Computed values

Q: What does RPBE//rev-vdW-DF2 give for Ru(dmbd)(CO)3 adsorbed on Ru(0001) precovered with 3.8 CO per nm² (1.59 nm² cell, dmbd: 2,3-dimethylbutadiene) (remark: the same calculation in rev-vdW-DF2 missed its lab check on clean surfaces; a ligand is bound by another atom than usual; an adsorbed state may be short-lived)?
A: The E$_{ads}$ (negative if bound) is -0.08 eV.